DFT results

Crystal  Case  Method  Remark  Result
substitution of C₂H₃O₂⁻ for H₂O in aqueous [Mo(H₂O)₆]³⁺ to form [Mo(C₂H₃O₂)(H₂O)₅]²⁺  ligand, in any protonation state: acetate  ωB97M-V/SMD//B3LYP-D4 with no outer waters  this method missed its lab check; the method's mean absolute error on like measurements is 9.3 log units  log K for binding at 25 °C 13.6; standard Gibbs free energy of reaction at 25 °C -77.8 kJ/mol
substitution of C₃H₄N₂ for H₂O in aqueous [Ru(C₃H₄N₂)(H₂O)₅]²⁺ to form [Ru(C₃H₄N₂)₂(H₂O)₄]²⁺  ligand, in any protonation state: imidazole  ωB97M-V/C-PCM//B3LYP-D4 with no outer waters  the same calculation in ωB97M-V/SMD missed its lab check  log K for binding at 25 °C 10.4
complexation equilibrium [Pb(C₃H₂O₄)(H₂O)₃](aq) + C₃H₂O₄²⁻(aq) ⇌ [Pb(C₃H₂O₄)₂(H₂O)]²⁻(aq) + 2 H₂O  ligand, in any protonation state: malonate  PBE0-D3(BJ)/SMD//B3LYP-D4 with 12 explicit outer waters  the same calculation in ωB97M-V/SMD missed its lab check; the method's mean absolute error on like measurements is 3.3 log units  log K for binding at 25 °C -0.1